First-principles data

Crystal & Space group & Functional & Result \\
\hline
NbTaLi$_{2}$O$_{6}$ & R3 & r²SCAN & unit-cell parameter a 5.134 angstrom; c lattice constant 13.85 angstrom; crystallographic density D$_{x}$ 6.048 g/cm³; mean distance to the closest neighbouring atom 1.927 angstrom; minimum first-shell distance around O 1.894 angstrom; longest center-to-vertex distance in the O coordination polyhedron 2.279 angstrom \\
MoW$_{2}$NbS$_{8}$ & P3m1 & PBE+D3(BJ) & unit-cell parameter a 3.187 angstrom; c lattice constant 24.04 angstrom; crystallographic density D$_{x}$ 6.386 g/cm³; mean distance to the closest neighbouring atom 2.419 angstrom; minimum first-shell distance around S 2.407 angstrom; longest center-to-vertex distance in the S coordination polyhedron 2.441 angstrom \\